CNbSiTi (R3m) by GGA-PBEsol -> electronic DOS in a window of about ±0.2 eV centered on the Fermi energy 0.585 states/eV per atom, Fermi-surface average of vF 4.244 10⁵ m/s